Formula & Space group & Case & Method & Remark & Result \\
\hline
rhombohedral HfIn$_2$MnO$_6$ & R3, No. 146 & neutral In vacancy defect (site 2 of 2), calculated in a cell of 40 atoms & PBEsol0 & - & theoretical gap between filled and empty levels 2.636 eV; net spin moment of the cell 17 μB; largest spin moment on one atom 4.583 μB \\
laitakarite (Bi$_4$Se$_3$) & - & Cr atom occupying a Bi lattice site (6-fold site), substitution level 1/16 & DFT-PBEsol & doubtful: the moment doesn't fit the electron count, so bands are partly filled on this k-mesh & theoretical gap between filled and empty levels 0.000 eV \\
Sc2Pd & Fd-3m & Hf substituting for Sc (14-fold site), 1 in 16 & DFT (LDA) & - & theoretical gap between filled and empty levels 0.000 eV \\
Y$_2$GeCl$_2$ & - & Br atom occupying a Cl lattice site in a sheet, substitution level 1/14 & DFT-PBEsol & - & theoretical gap between filled and empty levels 0.000 eV \\
monoclinic LiNa$_3$Cs$_2$As$_2$ & Pm, No. 6 & - & DFT (LDA) & - & theoretical gap between filled and empty levels 0.135 eV \\
Zr$_3$Hf$_2$S$_7$Se$_3$ & - & vanadium atom occupying a Hf lattice site (next to 2 S and 4 Se) in a sheet, substitution level 1/4 & TASK & - & theoretical gap between filled and empty levels 0.369 eV \\
hexagonal ZnCdMgO$_3$ & P6$_3$mc, No. 186 & neutral Zn vacancy defect, calculated in a cell of 48 atoms & DFT-HSE06 & - & theoretical gap between filled and empty levels 1.111 eV; net spin moment of the cell 2 μB; largest spin moment on one atom 0.626 μB \\
monoclinic In$_7$P$_2$Sb$_5$ & Cm, No. 8 & Zn atom occupying an In lattice site (site 4 of 7), substitution level 1/21 & DFT-HSE06 & - & theoretical gap between filled and empty levels 0.000 eV \\
kesterite-type SnZnCu$_2$Se$_4$ & - & - & HSE12 & - & theoretical gap between filled and empty levels 1.127 eV \\
orthorhombic GaIn$_3$P$_3$As & Amm2, No. 38 & Ti atom occupying a Ga lattice site, substitution level 1/4 & DFT-HSE06 & - & theoretical gap between filled and empty levels 1.490 eV; net spin moment of the cell 1 μB; largest spin moment on one atom 0.866 μB \\
trigonal SnPb$_2$Se$_2$Te & P3m1, No. 156 & Bi atom occupying a Sn lattice site, substitution level 1/4 & DFT-PBEsol & - & theoretical gap between filled and empty levels 0.000 eV \\
zinc blende CdTe & F$\bar{4}$3m, No. 216 & Fe atom occupying a Cd lattice site, substitution level 1/16 & CAM-B3LYP & - & theoretical gap between filled and empty levels 3.990 eV; net spin moment of the cell 4 μB; largest spin moment on one atom 3.505 μB \\
α-TcCl$_3$ & - & Se atom occupying a Cl lattice site (site 2 of 3), substitution level 1/18 & SCAN & - & theoretical gap between filled and empty levels 0.153 eV \\
trigonal Al$_5$Ga$_3$N$_7$P & P3m1, No. 156 & Sc atom occupying an Al lattice site (site 1 of 5), substitution level 1/15 & vdW-DF3-opt2 & - & theoretical gap between filled and empty levels 0.000 eV \\
triclinic Sb$_2$VO$_5$ & P$\bar{1}$, No. 2 & Bi atom occupying a Sb lattice site, substitution level 1/8 & DFT-HSE06 & - & theoretical gap between filled and empty levels 3.258 eV; net spin moment of the cell 0.000 μB; largest spin moment on one atom 1.014 μB \\
monoclinic Na$_8$SbSe$_7$ & Cm, No. 8 & well-separated dopants & HISS & - & theoretical gap between filled and empty levels 0.000 eV \\